We ran r²SCAN on Co1 Pt1 Ti1 (Cmcm) and found that its bulk modulus is 190 GPa.
We ran r²SCAN on Ba5CrN5 (C2/m) and found that its bulk modulus is 36 GPa.